When a free-standing (011) film of 8 cation layers cut from polar orthorhombic (Pca21) HfO2 (polar axis c, with 2 H2O taken up on each face per 37 Å² cell) is calculated with one-shot HSE06 on r2SCAN+rVV10 orbitals and geometries (remark: not checked against measurements; includes the effect of the field from its faces' net charge), the surface excess energy per unit area relative to the parent crystal and gaseous H2O at 0 K, averaged over both sides is 0.382 J/m2 and the relative energy ΔE taking the bulk m-phase (P21/c) and isolated H2O at 0 K as zero is 182.5 meV per cation.